Calculated properties

At the r2SCAN+rVV10 level, In4Al2S9 in #36 shows a rigidity modulus of 19 GPa and a tensile modulus of 48 GPa.